DFT results

Formula	System	Theory	Remark	Nuclear quadrupole coupling constant C_Q of ¹⁷O [MHz]
amorphous-phase InGaZnO₄	O atom (bonded to 1 In, 2 Ga and 1 Zn; 3.85 Å from the defect) at an O vacancy holding one H (charge +1; as H on metal; the missing O was bonded to 1 In, 1 Ga and 2 Zn; nearest metals Zn at 2.1 Å, Ga at 2.1 Å, In at 2.1 Å, Zn at 2.3 Å and Zn at 3.3 Å)	HSE06 on r2SCAN geometries	such values missed their lab check; a learned potential made the glass	-1.85